{"formula": "amorphous indium zinc oxide with an atomic In:Zn ratio of 2:1", "case": "In atom (bonded to 6 O; to 5 O without the defect; 3.62 Å from the defect) at an O vacancy (charge +2; the missing O was bonded to 2 In and 2 Zn; nearest metals Zn at 2.0 Å, In at 2.2 Å, Zn at 2.3 Å, In at 2.4 Å and In at 3.6 Å)", "xc": "LAK on r²SCAN geometries", "remark": "such values missed their lab check, which had only other elements; a learned potential made the glass; includes a lasting rearrangement of the glass", "quadrupole coupling C_Q of ¹¹⁵In [MHz]": 192}
{"formula": "amorphous In-Ga oxide (In:Ga = 1:1)", "case": "In atom (bonded to 5 O at 2.06 to 2.23 Å), defect-free, quenched sample 6", "xc": "HSE06 on r²SCAN geometries", "remark": "such values missed their lab check, which had only other elements; a learned potential made the glass", "quadrupole coupling C_Q of ¹¹⁵In [MHz]": 368}
{"formula": "amorphous In-Ga-Zn oxide (In:Ga:Zn = 3:2:1)", "case": "In atom (bonded to 4 O at 2.04 to 2.12 Å), defect-free, quenched sample 5", "xc": "r2SCAN meta-GGA", "remark": "such values missed their lab check, which had only other elements; a learned potential made the glass", "quadrupole coupling C_Q of ¹¹⁵In [MHz]": -241, "field-gradient asymmetry η": 0.89}
{"formula": "a-InGaZnO (In:Ga:Zn = 10:1:1)", "case": "In atom (bonded to 5 O at 2.02 to 2.17 Å), sample 5, generated by quenching, no defect introduced", "xc": "r2SCAN meta-GGA", "remark": "such values missed their lab check, which had only other elements; a learned potential made the glass", "quadrupole coupling C_Q of ¹¹⁵In [MHz]": -250, "field-gradient asymmetry η": 0.65}
{"formula": "non-crystalline In2O3", "case": "In atom (bonded to 4 O; 2.69 Å from the defect) at interstitial H (charge -1; as a hydroxyl; nearest metals In at 2.7 Å, In at 2.8 Å, In at 2.9 Å, In at 3.2 Å and In at 3.7 Å)", "xc": "HSE06 on r²SCAN geometries", "remark": "such values missed their lab check, which had only other elements; a learned potential made the glass; metals trap two of the electrons, and in HSE06 such forms are almost never as stable as charge +1", "quadrupole coupling C_Q of ¹¹⁵In [MHz]": 176}
{"formula": "a-InGaZnO (In:Ga:Zn = 3:1:1)", "case": "In atom (bonded to 5 O at 2.06 to 2.32 Å), sample 8, generated by quenching, no defect introduced", "xc": "r2SCAN meta-GGA", "remark": "such values missed their lab check, which had only other elements; a learned potential made the glass; the sign means little, as η is near 1", "quadrupole coupling C_Q of ¹¹⁵In [MHz]": 114, "field-gradient asymmetry η": 0.96}
{"formula": "a-InGaZnO (In:Ga:Zn = 5:1:3)", "case": "In atom (bonded to 5 O; 3.99 Å from the defect) (the lower in coupling of 2 such) at an O vacancy holding two H (charge 0; as two H on metals; the missing O was bonded to 2 In and 2 Zn; nearest metals In at 2.1 Å, Zn at 2.3 Å, In at 2.4 Å, Zn at 2.6 Å and Zn at 3.7 Å)", "xc": "LAK on r²SCAN geometries", "remark": "such values missed their lab check, which had only other elements; a learned potential made the glass", "quadrupole coupling C_Q of ¹¹⁵In [MHz]": -158}
{"formula": "a-InGaZnO (In:Ga:Zn = 2:3:1)", "case": "In atom (neighbours O at 2.07, 2.08, 2.23, 2.23, 2.29 and 2.32 Å; nearest metal Ga at 3.00 Å; 2.61 Å from the defect) at interstitial H (charge +1; as a hydroxyl; nearest metals Ga at 2.5 Å, In at 2.6 Å, In at 2.6 Å, In at 2.8 Å and Zn at 3.2 Å)", "xc": "HSE06 on r²SCAN geometries", "remark": "such values missed their lab check, which had only other elements; a learned potential made the glass; includes a lasting rearrangement of the glass", "quadrupole coupling C_Q of ¹¹⁵In [MHz]": -327, "field-gradient asymmetry η": 0.23}
{"formula": "amorphous In-Ga oxide (In:Ga = 3:1)", "case": "In atom (bonded to 6 O; 4.00 Å from the defect) at interstitial H (charge -1; as a hydroxyl; nearest metals In at 2.5 Å, In at 2.6 Å, In at 2.8 Å, In at 3.0 Å and In at 3.3 Å)", "xc": "HSE06 on r²SCAN geometries", "remark": "such values missed their lab check, which had only other elements; a learned potential made the glass; it may ionize in a larger cell; metals trap two of the electrons, and in HSE06 such forms are almost never as stable as charge +1", "quadrupole coupling C_Q of ¹¹⁵In [MHz]": -132}
{"formula": "amorphous indium zinc oxide with an atomic In:Zn ratio of 1:3", "case": "In atom (bonded to 5 O; 3.91 Å from the defect) at an O vacancy holding one H (charge +1; as H on metal; the missing O was bonded to 1 In and 3 Zn; nearest metals Zn at 1.8 Å, Zn at 2.0 Å, In at 2.4 Å, Zn at 2.5 Å and Zn at 3.0 Å)", "xc": "HSE06 on r²SCAN geometries", "remark": "such values missed their lab check, which had only other elements; a learned potential made the glass", "quadrupole coupling C_Q of ¹¹⁵In [MHz]": 304}
{"formula": "a-InGaZnO (In:Ga:Zn = 2:1:3)", "case": "In atom (neighbours O at 2.03, 2.05, 2.07 and 2.12 Å; nearest metal In at 3.11 Å; 2.44 Å from the defect) at an O vacancy (charge +2; the missing O was bonded to 2 In and 1 Zn; nearest metals Zn at 2.1 Å, In at 2.4 Å, In at 2.8 Å, Zn at 3.1 Å and Zn at 3.1 Å)", "xc": "r2SCAN meta-GGA", "remark": "such values missed their lab check, which had only other elements; a learned potential made the glass; includes a lasting rearrangement of the glass", "quadrupole coupling C_Q of ¹¹⁵In [MHz]": -285, "field-gradient asymmetry η": 0.40}
{"formula": "amorphous In-Zn oxide (In:Zn = 5:1)", "case": "In atom (neighbours O at 2.08, 2.09, 2.12, 2.17 and 2.19 Å; nearest metal Zn at 3.26 Å; 2.47 Å from the defect) at an O vacancy (charge +2; the missing O was bonded to 3 In; nearest metals In at 2.5 Å, In at 2.6 Å, In at 2.6 Å, In at 3.4 Å and In at 3.4 Å)", "xc": "HSE06 on r²SCAN geometries", "remark": "such values missed their lab check, which had only other elements; a learned potential made the glass; the sign means little, as η is near 1", "quadrupole coupling C_Q of ¹¹⁵In [MHz]": -96, "field-gradient asymmetry η": 0.99}
{"formula": "a-InGaZnO (In:Ga:Zn = 5:1:6)", "case": "In atom (bonded to 6 O; 3.98 Å from the defect) at an O vacancy (charge 0; the missing O was bonded to 4 Zn; nearest metals Zn at 1.6 Å, Zn at 1.6 Å, Zn at 1.7 Å, Zn at 2.1 Å and Ga at 3.5 Å)", "xc": "HSE06 on r²SCAN geometries", "remark": "such values missed their lab check, which had only other elements; a learned potential made the glass", "quadrupole coupling C_Q of ¹¹⁵In [MHz]": 234}
{"formula": "amorphous In-Ga oxide (In:Ga = 1:2)", "case": "In atom (neighbours O at 2.03, 2.11, 2.13, 2.18 and 2.19 Å; nearest metal Ga at 3.18 Å; 2.44 Å from the defect) at an O vacancy (charge +2; the missing O was bonded to 2 In and 2 Ga; nearest metals Ga at 2.3 Å, In at 2.4 Å, Ga at 2.4 Å, In at 2.4 Å and Ga at 3.3 Å)", "xc": "LAK on r²SCAN geometries", "remark": "such values missed their lab check, which had only other elements; a learned potential made the glass", "quadrupole coupling C_Q of ¹¹⁵In [MHz]": 286, "field-gradient asymmetry η": 0.79}
{"formula": "amorphous indium gallium oxide with an atomic In:Ga ratio of 2:1", "case": "In atom (bonded to 5 O; to 6 O without the defect; 2.37 Å from the defect) at an O vacancy (charge +2; the missing O was bonded to 4 In; nearest metals In at 2.2 Å, In at 2.4 Å, In at 2.6 Å, In at 2.7 Å and In at 3.5 Å)", "xc": "HSE06 on r²SCAN geometries", "remark": "such values missed their lab check, which had only other elements; a learned potential made the glass", "quadrupole coupling C_Q of ¹¹⁵In [MHz]": 328}
{"formula": "a-InGaZnO (In:Ga:Zn = 1:4:1)", "case": "In atom (bonded to 5 O; 3.08 Å from the defect) at interstitial H (charge -1; as H on metal; nearest metals Zn at 1.8 Å, In at 1.9 Å, Ga at 2.9 Å, Zn at 2.9 Å and In at 3.1 Å)", "xc": "HSE06 on r²SCAN geometries", "remark": "such values missed their lab check, which had only other elements; a learned potential made the glass; usually not the lowest form at this charge", "quadrupole coupling C_Q of ¹¹⁵In [MHz]": 327}
{"formula": "amorphous In-Ga-Zn oxide (In:Ga:Zn = 2:1:1)", "case": "In atom (bonded to 5 O and 1 H; to 6 O without the defect; 2.14 Å from the defect) at an O vacancy holding one H (charge +1; as H on metal; the missing O was bonded to 1 In and 2 Ga; nearest metals Ga at 1.7 Å, Ga at 2.2 Å, In at 2.3 Å, In at 3.0 Å and Zn at 3.4 Å)", "xc": "HSE06 on r²SCAN geometries", "remark": "such values missed their lab check, which had only other elements; a learned potential made the glass", "quadrupole coupling C_Q of ¹¹⁵In [MHz]": -227}
{"formula": "a-InGaZnO4 at a low density of 5.24 g/cm³", "case": "In atom (bonded to 5 O; to 6 O without the defect; 2.87 Å from the defect) at an O vacancy with one H 3.9 Å away (charge -1; as H on metal; the missing O was bonded to 2 In and 1 Ga; the metals nearest to the vacant site are In at 1.6 Å, In at 2.0 Å, In at 2.9 Å, In at 3.5 Å and Ga at 3.5 Å)", "xc": "r2SCAN meta-GGA", "remark": "such values missed their lab check, which had only other elements; a learned potential made the glass; metals trap two of the electrons, and in HSE06 such forms are almost never as stable as charge +1", "quadrupole coupling C_Q of ¹¹⁵In [MHz]": 405, "field-gradient asymmetry η": 0.61}
{"formula": "amorphous In-Zn oxide (In:Zn = 1:2)", "case": "In atom (bonded to 7 O at 2.16 to 2.49 Å), defect-free, quenched sample 3", "xc": "HSE06 on r²SCAN geometries", "remark": "such values missed their lab check, which had only other elements; a learned potential made the glass", "quadrupole coupling C_Q of ¹¹⁵In [MHz]": 123}
{"formula": "a-InGaZnO (In:Ga:Zn = 1:1:2)", "case": "In atom (bonded to 5 O; 3.56 Å from the defect) at interstitial H (charge -1; as a hydroxyl; nearest metals Zn at 2.2 Å, In at 2.4 Å, Zn at 2.4 Å, Zn at 2.7 Å and Zn at 3.0 Å)", "xc": "r2SCAN meta-GGA", "remark": "such values missed their lab check, which had only other elements; a learned potential made the glass; it may ionize in a larger cell; metals trap two of the electrons, and in HSE06 such forms are almost never as stable as charge +1", "quadrupole coupling C_Q of ¹¹⁵In [MHz]": -170, "field-gradient asymmetry η": 0.84}
{"formula": "a-InGaZnO (In:Ga:Zn = 2:1:2)", "case": "In atom (bonded to 5 O; to 6 O without the defect; 2.69 Å from the defect) at an O vacancy (charge +2; the missing O was bonded to 2 In, 1 Ga and 1 Zn; nearest metals Zn at 2.0 Å, Ga at 2.5 Å, In at 2.6 Å, In at 2.7 Å and Ga at 2.8 Å)", "xc": "HSE06 on r²SCAN geometries", "remark": "such values missed their lab check, which had only other elements; a learned potential made the glass", "quadrupole coupling C_Q of ¹¹⁵In [MHz]": -216}
{"formula": "amorphous In-Ga oxide (In:Ga = 1:5)", "case": "In atom (with a share of the trapped electrons; neighbours O at 2.16, 2.19, 2.48 and 2.56 Å; nearest metal Ga at 2.61 Å; 1.82 Å from the defect) at an O vacancy with one H 3.2 Å away (charge -1; as H on metal; the missing O was bonded to 3 Ga; the metals nearest to the vacant site are Ga at 1.6 Å, In at 1.8 Å, Ga at 2.1 Å, Ga at 3.1 Å and Ga at 3.4 Å)", "xc": "LAK on r²SCAN geometries", "remark": "such values missed their lab check, which had only other elements; a learned potential made the glass; metals trap two of the electrons, and in HSE06 such forms are almost never as stable as charge +1; the sign means little, as η is near 1", "quadrupole coupling C_Q of ¹¹⁵In [MHz]": 301, "field-gradient asymmetry η": 0.96}
{"formula": "a-InGaZnO (In:Ga:Zn = 1:2:1)", "case": "In atom (bonded to 6 O; 3.88 Å from the defect) at an O vacancy holding one H (charge +1; as H on metal; the missing O was bonded to 1 In and 2 Ga; nearest metals Ga at 1.7 Å, In at 2.7 Å, Ga at 2.9 Å, Ga at 3.0 Å and Zn at 3.1 Å)", "xc": "r2SCAN meta-GGA", "remark": "such values missed their lab check, which had only other elements; a learned potential made the glass", "quadrupole coupling C_Q of ¹¹⁵In [MHz]": -124, "field-gradient asymmetry η": 0.34}
{"formula": "a-InGaZnO (In:Ga:Zn = 4:1:1)", "case": "In atom (bonded to 6 O; 3.90 Å from the defect) at an O vacancy (charge 0; the missing O was bonded to 2 In and 1 Ga; nearest metals In at 1.3 Å, In at 1.9 Å, Ga at 2.6 Å, Zn at 3.1 Å and In at 3.9 Å)", "xc": "HSE06 on r²SCAN geometries", "remark": "such values missed their lab check, which had only other elements; a learned potential made the glass", "quadrupole coupling C_Q of ¹¹⁵In [MHz]": 210}
{"formula": "amorphous indium zinc oxide with an atomic In:Zn ratio of 1:1", "case": "In atom (bonded to 5 O at 2.04 to 2.34 Å), sample 7, generated by quenching, no defect introduced", "xc": "r2SCAN meta-GGA", "remark": "such values missed their lab check, which had only other elements; a learned potential made the glass", "quadrupole coupling C_Q of ¹¹⁵In [MHz]": -347, "field-gradient asymmetry η": 0.43}